Computed values

compound	space group	system	method	result
Rh₉Nb₂Sc	P4/mmm, tetragonal	neutral niobium-on-scandium antisite (Nb_Sc), 48-site supercell	r²SCAN	density of states within about 0.4 eV of the Fermi energy 0.687 states/eV per atom
InAu₁₄Pd	Amm2, orthorhombic	neutral vacancy on the gold sublattice (V_Au) (site 1 of 7), 32-site supercell	r²SCAN	density of states within about 0.4 eV of the Fermi energy 0.269 states/eV per atom
TiNiSi-type SnPdLa	-	-	HSEsol	density of states within about 0.4 eV of the Fermi energy 0.563 states/eV per atom
MoReV₂S₈	Pmm2, orthorhombic	neutral vacancy on the sulfur sublattice (v_S) (next to 2 Mo and 1 V), 24-site supercell	r2SCAN+rVV10	density of states within about 0.4 eV of the Fermi energy 0.234 states/eV per atom; spin polarization ratio near the Fermi energy -14.86 %; net spin magnetic moment per cell 1.393 μ_B; largest atomic spin magnetic moment 0.767 μ_B
Mg2Al3B10	P6/mmm	-	HLE17	density of states within about 0.4 eV of the Fermi energy 0.090 states/eV per atom
BaSr15	P4/mmm	neutral Sr vacancy (site 6 of 7), 32-atom cell	r²SCAN	density of states within about 0.4 eV of the Fermi energy 1.276 states/eV per atom
MoW₂TaSe₈	P6̄m2, hexagonal	neutral molybdenum-on-tungsten antisite (Mo_W), 36-site supercell	GFN1-xTB (tight binding)	density of states within about 0.4 eV of the Fermi energy 0.311 states/eV per atom
GaCuNiSr	R3m, rhombohedral	zinc-for-copper substitution (Zn_Cu), sublattice concentration 1/8	BEEF-vdW	density of states within about 0.4 eV of the Fermi energy 0.551 states/eV per atom